Pd5Ag4Zn (P4/mmm) | DFT-r2SCAN | unit-cell parameter a 2.879 Å | unit-cell edge length c 18.84 Å
B4La3 (Immm) | DFT-r2SCAN | unit-cell parameter a 3.184 Å | lattice parameter b 3.884 Å | unit-cell edge length c 22.40 Å | density 5.513 g/cm3 | mean distance to the closest neighbouring atom 2.141 Å | minimum atomic pair distance r_min 1.644 Å